Crystal, Symmetry, Functional, Result
Mn15SnO24, R-3, r2SCAN+U, magnetic moment per atom 1.52 Bohr magnetons per atom
Pr5Ru2O12, C2/m, r2SCAN meta-GGA, average spin moment per Ru atom including induced moments 2.5 μ_B
ZrGa2, Cmmm, r2SCAN meta-GGA, elastic modulus c11 204 GPa; elastic modulus c12 62.6 GPa; elastic modulus c13 75.1 GPa; elastic modulus c22 182 GPa; elastic modulus c23 64.5 GPa; elastic modulus c33 193 GPa
CsWAsO6, Ima2, r2SCAN meta-GGA, mean atoms-in-molecules (AIM) charge on Cs 0.91 e; mean atoms-in-molecules (AIM) charge on W 3.15 e; mean atoms-in-molecules (AIM) charge on As 2.96 e; mean atoms-in-molecules (AIM) charge on O -1.17 e
MnGe4Se5, I4, r2SCAN meta-GGA, electron density-of-states effective mass 0.71 mₑ; electron effective density of states (Nc) at 300 K 1.5e+19 cm⁻³; splitting between the lowest CB and the next like-spin CB 0.26 eV; hole effective mass m_h* 0.31 mₑ; m_dh* 1.2 mₑ; effective valence band density of states (300 K) 3.2e+19 cm⁻³
Li3AgTh2Te6, C2/m, r2SCAN+rVV10, V_zz(Ag) 0.85 ×10²¹ V/m²; η_Q(Ag) 0.41; V_zz(Th) 0.24 ×10²¹ V/m²; η_Q(Th) 0.64; abs(C_Q) for Th 18.0 MHz; Th NQR frequency ν_NQR (highest line) 5.06 MHz
Sb4O5Cl2, P2_1/c, r2SCAN+rVV10 shifted to the HSE06 gap, RI (long-wavelength limit) 2.17; electronic part of the relative permittivity (ε_el) 4.69; real part of the complex refractive index at 589 nm 2.26; double refraction at long wavelengths 0.097; birefringence at a wavelength of 589 nm 0.115; reciprocal dispersive power 17
BaPd5Si2, Immm, r2SCAN meta-GGA, mean atoms-in-molecules (AIM) charge on Ba 1.29 e; mean atoms-in-molecules (AIM) charge on Pd -0.51 e; mean atoms-in-molecules (AIM) charge on Si 0.63 e